Calculated properties

GGA-PBEsol predicts that the (0 1 0) surface of Pt2NiCuAl6 [Cm, monoclinic] (slab thickness = 8.3 Å) has a theoretical band-gap energy of 0.00 eV. HSE predicts that the (11-20) surface of NaAcTe2 [R-3m, rhombohedral] (slab thickness = 4.7 Å) has a theoretical band-gap energy of 3.11 eV. PET-OMat-S+D3(BJ) (machine-learned potential) gives ordered SnS0.5Se1.5 [P-1, triclinic] an enthalpy of formation of -0.42 eV/atom. PET-OMat-S (machine-learned potential) gives aluminum on the zinc site (site 3 of 4) in ordered Hg0.375Zn0.625Te [Cm, monoclinic] (sublattice concentration 1/10) a ΔE_sub of 0.22 eV. r²SCAN+D3(BJ) gives a sheet of Th2S2SeH2 [R-3m] (3 layers) a cleavage energy of 0.32 J m-2. GGA-PBEsol predicts that the (100) surface of Ca2CdSbBi [Cmc21] (7.0 Å film) has an electron affinity of 3.86 eV. GGA-PBEsol predicts that nitrogen on the phosphorus site (site 2 of 3) in In6P3AsSb2 [Pm, monoclinic] (sublattice concentration 1/6) (remark: doubtful: it includes the strain energy of another functional's geometry) has a ΔE_sub of 1.36 eV. GGA-PBEsol predicts that the (001) surface of YPdAl [Pnma] (7.7 Å film) has a vacuum work function of 3.32 eV. HSE predicts that Fe substituting for Zn in ilmenite-type ZnSiO3 [R-3] (1 in 8) (remark: doubtful) has a theoretical largest eigenvalue gap in the neighborhood of the Fermi level of 3.670 eV. r²SCAN+rVV10 predicts that the (1 1 0) surface of Ag2Cu3F8 [C2/m, monoclinic] (slab thickness = 5.1 Å) (remark: doubtful: it includes the strain energy of another functional's geometry) has a surface energy per unit area of 0.39 J m-2. GGA-PBEsol gives rutile VO2 [P42/mnm] a magnetic moment of 0.33 μ_B/atom. r²SCAN predicts that nitrogen on the oxygen site in AuBiOS [Cmme, orthorhombic] (dopant: N, 25%) has a D(E) averaged from about 0.4 eV below to about 0.4 eV above EF of 0.207 states/eV per atom. HSEsol gives the (0 0 1) surface of FeZn2 [I41/amd, tetragonal] (slab thickness = 16.3 Å) (remark: doubtful) a vacuum work function of 4.35 eV. N12 predicts that a neutral vacancy on the tantalum sublattice (site 2 of 2) in Ta2WVS8 [P3m1, trigonal] (36 atoms/cell) has a D(E) averaged from about 0.4 eV below to about 0.4 eV above EF of 0.463 states/eV per atom, a spin polarisation of the electronic states near the Fermi level of -9.76 % and a largest local spin magnetic moment μ_spin of 0.795 μ_B. rev-vdW-DF2 gives Ca4BiTe2Br [I4/mmm, tetragonal] a directionally averaged hole effective mass (harmonic mean) of 0.414 m0. r²SCAN predicts that gold on the silicon site in Co2HfSi2 [I4/mmm, tetragonal] (sublattice concentration 1/10) has a D(E) averaged from about 0.4 eV below to about 0.4 eV above EF of 0.509 states/eV per atom. rev-vdW-DF2 gives a neutral Ag interstitial in Sr2AgCu3P4 [P-4m2] (30-atom cell) a D(E) averaged from about 0.4 eV below to about 0.4 eV above EF of 0.320 states/eV per atom. HSEsol predicts that the (1 0 0) surface of Rb2SiH5F [I4mm, tetragonal] (slab thickness = 5.7 Å) has an E_vac − E_VBM of 4.85 eV. r²SCAN gives lithium on the germanium site in Ti5Ge3 [P63/mcm, hexagonal] (dopant: Li, 8.33%) a D(E) averaged from about 0.4 eV below to about 0.4 eV above EF of 0.719 states/eV per atom. MS-PBEl gives a neutral vacancy on the strontium sublattice (8-fold site) in Sr5Si2As [I4/mcm, tetragonal] (vs. pure elements, 32 atoms/cell) (remark: doubtful: it includes the strain energy of another functional's geometry) an energy of formation of 1.11 eV. OFR2 gives titanium on the manganese site in WMn2 [Fd-3m, cubic] (sublattice concentration 1/16) (remark: doubtful: it includes the strain energy of another functional's geometry) a ΔE_sub of 0.51 eV. GGA-PBEsol gives Br substituting for Cl in Tl2ReCl6 [Fm-3m] (1 in 24) (remark: not the ground state) a total spin moment per cell of 12 μ_B and a largest local spin magnetic moment μ_spin of 1.874 μ_B. HISS gives Ta4Cr3 [P6/mmm, hexagonal] a D(E) averaged from about 0.4 eV below to about 0.4 eV above EF of 0.517 states/eV per atom. WC predicts that the (10-10) surface of CaSn2Te3 [P-3m1, trigonal] (slab thickness = 3.9 Å) has an E_vac − E_VBM of 4.65 eV. LDA predicts that Pt7ZnSi2 [I4/mmm, tetragonal] (remark: doubtful: it includes the strain energy of another functional's geometry) has an enthalpy of formation of -0.54 eV/atom. GGA-PBEsol gives Fr2VOF5 [I4mm, tetragonal] a theoretical band-gap energy of 2.91 eV. BLYP gives the (1 0 1) surface of RhCu5 [P4/mmm, tetragonal] (slab thickness = 10.0 Å) (remark: doubtful: it includes the strain energy of another functional's geometry) a surface energy per unit area of 1.30 J m-2. r²SCAN gives an isolated sheet of MnTeMoO6 [P21212, orthorhombic] (2 layers thick) (remark: not the ground state) a magnetic moment of 0.56 μ_B/atom. GGA-PBEsol gives the (1 0 0) surface of RbKSc2As2O [I4mm, tetragonal] (slab thickness = 8.7 Å) an electron affinity of 1.95 eV. HISS predicts that aluminum on the germanium site in a sheet of GeSe (dopant: Al, 3.7%) (remark: doubtful) has an E_vac − E_VBM of 5.35 eV. HSE03 predicts that the (10-10) surface of hexagonal close-packed Ba (slab thickness = 7.5 Å) (remark: doubtful: it includes the strain energy of another functional's geometry) has a surface energy per unit area of 0.34 J m-2. HISS predicts that K4MnCl6 [Im-3m, cubic] has a theoretical largest eigenvalue gap in the neighborhood of the Fermi level of 5.368 eV, a theoretical electronic gap between occupied and empty levels of 5.368 eV and a largest local spin magnetic moment μ_spin of 4.653 μ_B.